alpha-Ga₂O₃ (space group R-3c), Y_Ga | DD-RSH-CAM (remark: this charge state isn't settled) | closest yttrium–oxygen distance, charge state +2 2.05 Å | Y displacement from the ideal lattice site, charge state +2 0.39 Å